First-principles data

We ran HSE on KNa<sub>8</sub>V<sub>3</sub>O<sub>3</sub>S<sub>9</sub> [Cc] and found that its net moment is 0.00 μB/atom.

We ran r²SCAN on SrAl2O(BO3)2 [P-6] and found that its net moment is 0.00 μB/atom.

We ran r²SCAN+rVV10 on ScIn<sub>5</sub>S<sub>9</sub> [P6<sub>3</sub>cm] and found that its net moment is 0.00 μB/atom.

When BaCd<sub>2</sub>As<sub>2</sub> [I4/mmm] is calculated with HSE06+D3, the net moment is 0.00 μB/atom.

When SnBi<sub>8</sub>Se [R-3m] is calculated with r²SCAN+rVV10, the net moment is 0.00 μB/atom.

When Cs<sub>2</sub>GaSb<sub>2</sub> [Pnma] is calculated with r²SCAN+rVV10, the net moment is 0.00 μB/atom.

We ran optB86b-vdW on pilsenite (Bi<sub>4</sub>Te<sub>3</sub>) and found that its net moment is 0.00 μB/atom.

When NaPd<sub>3</sub>Pb<sub>5</sub> [P6/mmm] is calculated with r²SCAN, the net moment is 0.00 μB/atom.

We ran HSE06+D3 on IBr [Cmcm] and found that its net moment is 0.00 μB/atom.

We ran r²SCAN on ScCu<sub>3</sub>Al<sub>2</sub> [P-3m1] and found that its net moment is 0.00 μB/atom.

When TaNbTe<sub>6</sub> [Amm2] is calculated with r²SCAN+rVV10, the net moment is 0.00 μB/atom.

When Zn<sub>2</sub>SnSiN<sub>4</sub> [I-4] is calculated with HSE, the net moment is 0.00 μB/atom.

We ran r²SCAN on ZrBeGe [P6<sub>3</sub>/mmc] and found that its net moment is 0.00 μB/atom.

We ran r²SCAN+rVV10 on BiNbO<sub>2</sub>(SeO<sub>3</sub>)<sub>2</sub> [Aem2] and found that its net moment is 0.00 μB/atom.

When B<sub>22</sub>P<sub>3</sub>Se<sub>4</sub> [P-3m1] is calculated with r²SCAN, the net moment is 0.00 μB/atom.

We ran r²SCAN on Nb<sub>5</sub>C<sub>4</sub>N [P3m1] and found that its net moment is 0.00 μB/atom.